Calculations on Ni2CuSi [P4/mmm] with MACE-MPA-0 (machine-learned potential) yield a compression modulus of 189 GPa.

With SevenNet-0 (machine-learned potential), we obtain for La4As [Pm-3m] a compression modulus of 38 GPa.

With PET-OMat-S (machine-learned potential), we obtain for Y2Rh3Si [R-3m] a compression modulus of 137 GPa.

With PET-OMat-S (machine-learned potential), we obtain for Co3CdO4 [R3m] (remark: not the ground state) a compression modulus of 114 GPa.

With SevenNet-0 (machine-learned potential), we obtain for PbZn2O4 [Cmmm] a compression modulus of 123 GPa.

Calculations on Zn2InNi2Ca [P-3m1] with HSE03 yield a compression modulus of 65 GPa.

Calculations on MnZn2CoSe4 [P-42m] with PBEsol (remark: doubtful) yield a compression modulus of 31 GPa.

With MACE-MPA-0 (machine-learned potential), we obtain for Sn5Ge2Pb3 [Imm2] a compression modulus of 33 GPa.

With LDA, we obtain for CoGeSi [F-43m] a compression modulus of 160 GPa.

Measurements on TiO2 (phase not stated) find a bulk modulus of 214 GPa (adiabatic). Calculations on TiO2(B) [C2/m] with PBEsol yield a compression modulus of 194 GPa.

With MACE-MPA-0 (machine-learned potential), we obtain for SnLa2BaO6 [R3] a compression modulus of 96 GPa.

Calculations on Pb4SeS2Te [Cmmm] with MACE-MPA-0 (machine-learned potential) yield a compression modulus of 44 GPa.

Calculations on WPt5 [R32] with SevenNet-0 (machine-learned potential) yield a compression modulus of 267 GPa.

With PBEsol, we obtain for Al2AgS3I [Cm] a compression modulus of 41 GPa.

As measured, AlAsO4 (trigonal, P3121) has a bulk modulus of 36 GPa. With PBEsol, we obtain for AlAsO4 [P2/c] a compression modulus of 230 GPa.

With PET-OMat-S (machine-learned potential), we obtain for Fe6Ti3TaSc2 [I4mm] a compression modulus of 162 GPa.

Calculations on AlIn4AsSb4 [R3m] with PET-MAD-S 1.6+D3(BJ) (machine-learned potential) yield a compression modulus of 48 GPa.

Calculations on PbZr2Ba3O9 [P-3m1] with MACE-MPA-0 (machine-learned potential) yield a compression modulus of 132 GPa.

With HSE06, we obtain for ZnMgLa2N [P4/mmm] a compression modulus of 69 GPa.

With PBEsol, we obtain for Al2Ga3P3As2 [Imm2] a compression modulus of 79 GPa.

Calculations on CuRhScSi [F-43m] with PBEsol yield a compression modulus of 165 GPa.

Calculations on Ga6HfSc [P4/mmm] with PET-OMat-S (machine-learned potential) yield a compression modulus of 83 GPa.

With PBEsol, we obtain for NiPd2Ta [P4/mmm] a compression modulus of 233 GPa.

Calculations on Al3InSb3As [R3m] with PBEsol yield a compression modulus of 53 GPa.